{"formula": "ordered Ta0.5Nb0.5C", "sg": "No. 166", "xc": "LAK", "N(E) within ~0.2 eV of EF [states/eV per atom]": 0.312, "avg. Fermi velocity vF [10⁵ m/s]": 8.140}
{"formula": "rock-salt TiC", "sg": "No. 225", "case": "+2.4% biaxial strain in the (001) plane, other dimensions held", "xc": "r²SCAN", "N(E) within ~0.2 eV of EF [states/eV per atom]": 0.133, "unscreened plasma energy averaged over polarisation directions [eV]": 3.706, "Drude ħω_p (ab-plane component) [eV]": 3.706, "c-axis unscreened plasma energy [eV]": 3.707, "ρ × λ (directional average) [10⁻¹⁶ Ω m²]": 24.51, "ρλ figure of merit for basal-plane transport [10⁻¹⁶ Ω m²]": 24.80}
{"formula": "B2 TiRu", "sg": "No. 221", "case": "+3% biaxial strain in the (110) plane", "xc": "DFT-LDA", "N(E) within ~0.2 eV of EF [states/eV per atom]": 0.272, "avg. Fermi velocity vF [10⁵ m/s]": 6.855, "unscreened plasma energy averaged over polarisation directions [eV]": 4.802, "ρ × λ (directional average) [10⁻¹⁶ Ω m²]": 14.85}
{"formula": "bcc Ba", "case": "+2.4% uniaxial strain along [111], other dimensions held", "xc": "r²SCAN", "N(E) within ~0.2 eV of EF [states/eV per atom]": 1.261, "avg. Fermi velocity vF [10⁵ m/s]": 3.782, "unscreened plasma energy averaged over polarisation directions [eV]": 2.800, "Drude ħω_p (ab-plane component) [eV]": 2.757, "c-axis unscreened plasma energy [eV]": 2.886, "ρ × λ (directional average) [10⁻¹⁶ Ω m²]": 26.67}
{"formula": "alpha-NiS", "sg": "No. 194", "xc": "GGA-PBEsol", "N(E) within ~0.2 eV of EF [states/eV per atom]": 0.621, "avg. Fermi velocity vF [10⁵ m/s]": 3.549, "G_VRH [GPa]": 22.66, "modulus of elasticity (Hill average) [GPa]": 64.92, "elastic tensor component C11 [GPa]": 207.1, "elastic tensor component C12 [GPa]": 156.1}
{"formula": "Sb2 V1", "sg": "No. 140", "xc": "GGA-PBE", "N(E) within ~0.2 eV of EF [states/eV per atom]": 0.810}
{"formula": "Al1 Nb1 Ru2", "sg": "No. 225", "xc": "r²SCAN", "N(E) within ~0.2 eV of EF [states/eV per atom]": 0.042}
{"formula": "CsCl-type CaCd", "xc": "r²SCAN", "N(E) within ~0.2 eV of EF [states/eV per atom]": 0.654, "G_VRH [GPa]": 21.25, "modulus of elasticity (Hill average) [GPa]": 52.85, "elastic tensor component C11 [GPa]": 49.98, "elastic tensor component C12 [GPa]": 26.49, "elastic tensor component C44 [GPa]": 31.60}
{"formula": "4H-Ag", "sg": "No. 194", "case": "-3% biaxial strain in the (0001) plane", "xc": "SCC-DFTB (tight binding)", "N(E) within ~0.2 eV of EF [states/eV per atom]": 0.325, "avg. Fermi velocity vF [10⁵ m/s]": 12.01, "strain energy Es [meV atom⁻¹]": 18.82, "mean in-plane normal stress in the tension-positive convention [GPa]": -5.595}
{"formula": "L12 ZrIr3", "sg": "Pm-3m", "case": "+3% biaxial strain in the (001) plane", "xc": "DFT-LDA", "N(E) within ~0.2 eV of EF [states/eV per atom]": 0.678, "avg. Fermi velocity vF [10⁵ m/s]": 5.346, "strain energy Es [meV atom⁻¹]": 35.14, "mean in-plane normal stress in the tension-positive convention [GPa]": 12.39}
{"formula": "CrB-type WB", "xc": "GGA-PBEsol", "N(E) within ~0.2 eV of EF [states/eV per atom]": 0.400, "avg. Fermi velocity vF [10⁵ m/s]": 6.576, "unscreened plasma energy averaged over polarisation directions [eV]": 7.404, "ρ × λ (directional average) [10⁻¹⁶ Ω m²]": 7.004}
{"formula": "C1 Hf1 N1 Ti1", "sg": "No. 156", "xc": "r²SCAN", "N(E) within ~0.2 eV of EF [states/eV per atom]": 0.344, "avg. Fermi velocity vF [10⁵ m/s]": 4.505, "G_VRH [GPa]": 149.7, "modulus of elasticity (Hill average) [GPa]": 375.2, "elastic tensor component C11 [GPa]": 499.2, "elastic tensor component C12 [GPa]": 157.3}
{"formula": "In1 Na2", "sg": "No. 140", "xc": "r²SCAN", "remark": "doubtful", "N(E) within ~0.2 eV of EF [states/eV per atom]": 0.377}
{"formula": "Ge2 La1 Pd2", "sg": "No. 139", "xc": "GGA-PBE", "N(E) within ~0.2 eV of EF [states/eV per atom]": 0.556}
{"formula": "YCu", "sg": "Pm-3m", "xc": "r²SCAN", "N(E) within ~0.2 eV of EF [states/eV per atom]": 0.559, "avg. Fermi velocity vF [10⁵ m/s]": 6.173, "unscreened plasma energy averaged over polarisation directions [eV]": 5.339, "ρ × λ (directional average) [10⁻¹⁶ Ω m²]": 11.31}
{"formula": "Sc2 Si1", "sg": "No. 194", "xc": "vdW-DF-cx", "N(E) within ~0.2 eV of EF [states/eV per atom]": 1.263}
{"formula": "face-centered cubic Au", "xc": "GGA-PBE", "N(E) within ~0.2 eV of EF [states/eV per atom]": 0.292, "avg. Fermi velocity vF [10⁵ m/s]": 13.24, "G_VRH [GPa]": 18.33, "modulus of elasticity (Hill average) [GPa]": 52.68, "elastic tensor component C11 [GPa]": 154.4, "elastic tensor component C12 [GPa]": 132.9, "measured": "shear modulus 28.5 GPa (polycrystal, hard drawn), Young's modulus 80 GPa, C11 186 GPa (single crystal, 298 K, adiabatic), C12 166 GPa (single crystal)"}
{"formula": "Nb3W3Al2", "sg": "R32", "xc": "GGA-PBE", "N(E) within ~0.2 eV of EF [states/eV per atom]": 0.960}
{"formula": "A15 V3Ir", "xc": "GGA-PBE", "N(E) within ~0.2 eV of EF [states/eV per atom]": 0.650}
{"formula": "fluorite-type PtAl2", "xc": "GGA-PBE", "N(E) within ~0.2 eV of EF [states/eV per atom]": 0.397, "avg. Fermi velocity vF [10⁵ m/s]": 9.918, "G_VRH [GPa]": 39.26, "modulus of elasticity (Hill average) [GPa]": 107.0, "elastic tensor component C11 [GPa]": 173.0, "elastic tensor component C12 [GPa]": 108.8}
{"formula": "α-Sn", "sg": "Fd-3m", "case": "-0.8% uniaxial strain along [110]", "xc": "WC", "N(E) within ~0.2 eV of EF [states/eV per atom]": 0.079}
{"formula": "As2 Ca1 Pd2", "sg": "No. 139", "case": "on the lattice of CaFe2As2", "xc": "revTPSS", "N(E) within ~0.2 eV of EF [states/eV per atom]": 0.400}
{"formula": "A15 V3Au", "xc": "vdW-DF-C09", "N(E) within ~0.2 eV of EF [states/eV per atom]": 1.779}
{"formula": "B2 RuSi", "case": "+0.75% uniaxial strain along [110]", "xc": "GGA-PBE", "remark": "doubtful", "N(E) within ~0.2 eV of EF [states/eV per atom]": 0.138}
{"formula": "Al2 Si2 Y1", "sg": "No. 164", "xc": "DFT-LDA", "N(E) within ~0.2 eV of EF [states/eV per atom]": 0.328}
{"formula": "Al3 Pt2", "sg": "No. 164", "xc": "DFT-LDA", "N(E) within ~0.2 eV of EF [states/eV per atom]": 0.178}
{"formula": "tr3-CaSi2", "case": "-2.4% uniaxial strain along [11-20]", "xc": "GGA-PBEsol", "N(E) within ~0.2 eV of EF [states/eV per atom]": 0.245, "avg. Fermi velocity vF [10⁵ m/s]": 4.111, "unscreened plasma energy averaged over polarisation directions [eV]": 2.494, "ρ × λ (directional average) [10⁻¹⁶ Ω m²]": 37.86, "strain energy Es [meV atom⁻¹]": 4.782, "applied uniaxial stress (σ > 0 for tension) [GPa]": -3.030}
{"formula": "L10 TiAl", "xc": "DFT-LDA", "N(E) within ~0.2 eV of EF [states/eV per atom]": 0.900, "avg. Fermi velocity vF [10⁵ m/s]": 3.709, "unscreened plasma energy averaged over polarisation directions [eV]": 5.037, "Drude ħω_p (ab-plane component) [eV]": 5.217, "c-axis unscreened plasma energy [eV]": 4.655, "ρ × λ (directional average) [10⁻¹⁶ Ω m²]": 8.398}
{"formula": "Cd1 Ti2", "sg": "No. 139", "case": "+0.8% biaxial strain in the (001) plane", "xc": "GGA-PBEsol", "N(E) within ~0.2 eV of EF [states/eV per atom]": 0.660, "avg. Fermi velocity vF [10⁵ m/s]": 2.766, "unscreened plasma energy averaged over polarisation directions [eV]": 3.270, "c-axis unscreened plasma energy [eV]": 3.212, "ρ × λ (directional average) [10⁻¹⁶ Ω m²]": 16.49, "ρλ figure of merit for basal-plane transport [10⁻¹⁶ Ω m²]": 14.57}
{"formula": "rock-salt ScAs", "sg": "No. 225", "case": "at 15 GPa", "xc": "GGA-PBE", "N(E) within ~0.2 eV of EF [states/eV per atom]": 0.133}
{"formula": "Al1 Co2 Nb1", "sg": "No. 123", "xc": "GGA-PBE", "N(E) within ~0.2 eV of EF [states/eV per atom]": 0.756, "avg. Fermi velocity vF [10⁵ m/s]": 3.712}
{"formula": "beta-LiAl", "sg": "No. 227", "case": "-1.5% uniaxial strain along [111]", "xc": "PBE+D4", "N(E) within ~0.2 eV of EF [states/eV per atom]": 0.170, "avg. Fermi velocity vF [10⁵ m/s]": 5.473, "strain energy Es [meV atom⁻¹]": 1.316, "applied uniaxial stress (σ > 0 for tension) [GPa]": -1.980}